Simulation summary

Compound	Symmetry	Case	Functional	Heat of solution of Zr [eV]	Heat of solution of Zr at saturation [eV]	Change of volume by one atom of Zr [Å³]
GaTi₃C	Cmcm	isolated Zr impurity	r2SCAN	-0.15	0.27	6.0
η-Hf₃N₂	R3̄m	isolated Zr impurity	r2SCAN	-0.40	-0.01	0.9
Ti₆CN₂	P4₂/mnm	isolated Zr impurity	r2SCAN	0.48	0.54	6.2
tetragonal WSi₂	-	isolated Zr impurity	r2SCAN	-0.30	1.68	7.6
Hf₂YN₃	P3̄m1	isolated Zr impurity	r2SCAN	-1.68	0.13	1.1
AlNb₃C₂	P6₃/mmc	isolated Zr impurity	r2SCAN	-0.99	0.11	3.8
Ti3AlC4	Pm-3m	dilute Zr solute	r2SCAN	-3.11	-0.95	7.2